crystal	space group	case	theory	result
Cr<sub>3</sub>P	I-42m	ε<sub>biax</sub> = -3% in the (110) plane	PET-OMat-S (machine-learned potential)	V/N 11.0 A^3/atom
TiBiFe2O6	R3	-	DFT-HSE06	magnetic moment 0.10 μB/atom
ScInGaN<sub>3</sub>	Imm2	-	DFT-PBEsol	transverse wave speed c<sub>T</sub> in a polycrystalline solid 3.137 km/s; θ<sub>D</sub> from elastic constants 439.0 K
KBiRu<sub>2</sub>O<sub>6</sub>	Imm2	uniaxial strain ∥ [001]: -1.5%	DFT-r2SCAN	unit-cell parameter a 5.611 Å; b-axis lattice constant 7.758 Å; lattice constant c 5.549 Å; crystal density 7.510 g/cm³; average nearest-neighbor distance ⟨d<sub>NN</sub>⟩ 2.070 Å; shortest center-to-vertex distance in the K coordination polyhedron 2.475 Å
Ca3Y3Sn2	Pmmm	-	PET-OMat-S (machine-learned potential)	compression modulus 37 GPa
Cd<sub>6</sub>SSe<sub>4</sub>Te	P3m1	-	HSE03	calculated lowest direct bandgap 0.598 eV
Au<sub>2</sub>InAl<sub>3</sub>	Fmm2	-	DFT-PBEsol	calculated bandgap energy 0.00 eV
Pb3ICl5	-	sheet	DFT-r2SCAN	calculated bandgap energy 3.35 eV
MgMnSnO<sub>4</sub>	Imma	-	PBE+U	unit-cell parameter a 6.201 Å; b-axis lattice constant 6.368 Å; lattice constant c 8.842 Å
Cd<sub>2</sub>Hg<sub>3</sub>Se<sub>2</sub>Te<sub>3</sub>	Imm2	ε<sub>biax</sub> = -3% in the (001) plane	DFT-PBEsol	E(ε) − E(0) 7.883 meV/atom; mean in-plane stress (negative in compression) -1.284 GPa
GeSi<sub>3</sub>	P2/m	ε<sub>biax</sub> = +1.6% in the (001) plane	DFT-PBEsol	V/N 21.2 A^3/atom
ScYAl2O6	I-42m	at 5 GPa	DFT (LDA)	unit-cell parameter a 5.048 Å; lattice constant c 7.227 Å; crystal density 5.118 g/cm³; average nearest-neighbor distance ⟨d<sub>NN</sub>⟩ 1.909 Å; mean distance between the yttrium site and the 8 closest atoms 2.410 Å